With rev-vdW-DF2//r²SCAN+rVV10, we obtain for the reaction Zr(Me2amd)2* + 2 F* → Zr vacancy + ZrF2(Me2amd)2(g) (Me2amd = N,N'-dimethylacetamidinate) at a top Zr atom (originally bonded to already come out onto the surface, 6.4 Å from its site, and has 6 F) on fluorinated m-ZrO2(-111) with 18.0 F/nm² (in a rebuilt form of the surface, 1.33 nm² cell) (remark: not checked against measurements; includes a rearrangement of the surface; the surface has many rebuilt forms, and lower ones may exist; the surface is metastable, as it has a lower form) an E_des of the etch product of 3.07 eV.
With rev-vdW-DF2//r²SCAN+rVV10, we obtain for the reaction Ga(NMe2)3* → Ga vacancy + Ga(NMe2)3(g) at a top Ga atom (originally bonded to 5 F) on GaF3(01-12) at its fivefold site (2.01 nm² cell) (remark: not checked against measurements; a state may be metastable) an E_des of the etch product of 4.38 eV.